1. the aqueous cleavage of the Si-N bond of Si(SiH3)2(NH2)-NHSiH3 (a cluster model of silicon-rich nitride) by F⁻, 3 further explicit waters, etchant at 1 mol/L, associative path: ωB97M-V/SMD//B3LYP-D4 (remark: this method missed its lab check; rough, as its top isn't a saddle; ωB97M-V's Si-N barriers are far below those from measured etch rates) Gibbs energy of activation at 25 °C taken as the largest increase from the reactants or any preceding minimum 77.9 kJ mol⁻¹, log10 of the reaction rate per bond in 1/s from the Eyring equation at 25 °C with 1 M etchant -0.9, log10 k<sub>Eyring</sub> (second order, per bond, k in L mol⁻¹ s⁻¹, dilute limit, 25 °C) -0.9
2. HfO2 (Pca21), Si on Hf's site next to Y on Hf's site, charge 0, spin 1/2, about C1 symmetry, nucleus: O with 1 Si at 1.71 Å and 3 Hf at 2.28 to 2.72 Å, 2.53 Å from the atom with the most spin: r2SCAN on HSE06 geometries (remark: a lower, rearranged state exists; the electron may be partly the host's own) ¹⁷O quadrupolar coupling constant C<sub>Q</sub> -4.30 MHz, Voronoi spin population of the atom 0.032 electrons